HISS gives Y at the Hf position in HfO₂ (Pca2₁) (total magnetic moment 2 μB for q = +1 and 1 μB for q = 0) (remark: the same atoms are lower as another defect; such values missed their lab check) an E_rel (q = +1, from the q = 0 geometry) of 1.27 eV, a S (q = +1, from the q = 0 geometry) of 39, an effective phonon energy ħΩ in charge state +1, along the +1/0 configuration coordinate of 28 meV, an E_rel (q = 0, from the q = +1 geometry) of 1.44 eV, a S (q = 0, from the q = +1 geometry) of 42 and an effective phonon energy ħΩ in charge state 0, along the +1/0 configuration coordinate of 30 meV.
DD-r2SCAN gives Re at the Si position in α-quartz SiO₂ (P3₂21) (total spin moment of 4 μB in the -1 charge state and 3 μB in the -2 charge state, with a metastable structure in the -2 charge state) (remark: the spin is unsure; such values missed their lab check) an E_rel (q = -1, from the q = -2 geometry) of 2.63 eV and an E_rel (q = -2, from the q = -1 geometry) of 0.95 eV.
DFT (r2SCAN) gives Pt at a substitutional site in diamond cubic Si (Fd-3m) (total magnetic moment 0 μB for q = 0 and 1 μB for q = -1) (remark: the spin is unsure; such values missed their lab check) an E_rel (q = 0, from the q = -1 geometry) of 0.13 eV, a S (q = 0, from the q = -1 geometry) of 8.5, an effective phonon energy ħΩ in charge state 0, along the 0/-1 configuration coordinate of 15 meV, an E_rel (q = -1, from the q = 0 geometry) of 0.10 eV, a S (q = -1, from the q = 0 geometry) of 8.4 and an effective phonon energy ħΩ in charge state -1, along the 0/-1 configuration coordinate of 12 meV.
HISS gives Co at the Si position in 4H-SiC (Si(h) site, total magnetization 0 μ_B (q = +1) and 1 μ_B (q = 0)) (remark: such values missed their lab check) an E_rel (q = +1, from the q = 0 geometry) of 0.32 eV, a S (q = +1, from the q = 0 geometry) of 5.0, an effective phonon energy ħΩ in charge state +1, along the +1/0 configuration coordinate of 54 meV, an E_rel (q = 0, from the q = +1 geometry) of 0.33 eV, a S (q = 0, from the q = +1 geometry) of 5.0 and an effective phonon energy ħΩ in charge state 0, along the +1/0 configuration coordinate of 57 meV.
hybrid DFT (HSE06) predicts that Hg at the Si position in β-Si₃N₄ (total magnetic moment 1 μB for q = -1 and 0 μB for q = -2) (remark: such values missed their lab check) has an E_rel (q = -1, from the q = -2 geometry) of 0.53 eV, a S (q = -1, from the q = -2 geometry) of 7.4, an effective phonon energy ħΩ in charge state -1, along the -1/-2 configuration coordinate of 55 meV, an E_rel (q = -2, from the q = -1 geometry) of 0.57 eV, a S (q = -2, from the q = -1 geometry) of 7.7 and an effective phonon energy ħΩ in charge state -2, along the -1/-2 configuration coordinate of 60 meV.
HISS gives interstitial Rh in wurtzite GaN (P63mc) (net spin 1 μB at charge 0 and 0 μB at charge -1, in a metastable form at charge 0) (remark: such values missed their lab check) an E_rel (q = 0, from the q = -1 geometry) of 0.64 eV, a S (q = 0, from the q = -1 geometry) of 30, an effective phonon energy ħΩ in charge state 0, along the 0/-1 configuration coordinate of 17 meV, an E_rel (q = -1, from the q = 0 geometry) of 0.88 eV, a S (q = -1, from the q = 0 geometry) of 40 and an effective phonon energy ħΩ in charge state -1, along the 0/-1 configuration coordinate of 19 meV.
hybrid DFT (HSE06) gives S on O's site in monoclinic ZrO2 (P21/c) (on the O site with 3 Zr neighbours at a mean 2.09 Å, net spin 0 μB at charge +6 and 1 μB at charge +5, in a metastable form at charge +5) (remark: it has rearranged away from the named sites; one charge is never the lowest (negative U); an unsure charge correction; such values missed their lab check) an E_rel (q = +6, from the q = +5 geometry) of 0.95 eV, a S (q = +6, from the q = +5 geometry) of 19, an effective phonon energy ħΩ in charge state +6, along the +6/+5 configuration coordinate of 42 meV and an effective phonon energy ħΩ in charge state +5, along the +6/+5 configuration coordinate of 39 meV.